DFT results

According to WC, titanium niobium boride (TiNbB4) (P6/mmm) has a density of states N(E) averaged over approximately EF ± 0.2 eV of 0.239 states/eV per atom.